DFT results

[r2SCAN+rVV10] Rh6NiPt in Cmmm: density of states N(E) averaged over approximately E_F ± 0.4 eV = 1.299 states/eV per atom, spin polarization near the Fermi level = -3.95 %, maximum spin magnetic moment on a single atom = 0.988 Bohr magnetons
[rVV10] YInSe3 in P3m1, sheet, 3 layers (remark: doubtful): work function φ = 6.87 eV
[HSE06] ordered In0.2Ga0.2Al0.6N in Cm: calculated widest gap in the density of states around E_F = 3.124 eV, calculated energy gap between occupied and unoccupied states = 3.124 eV
[r2SCAN+rVV10] Ta3Ni2 (110) surface in I4/mmm, film 6.7 angstroms in thickness: surface energy γ = 2.94 J/m²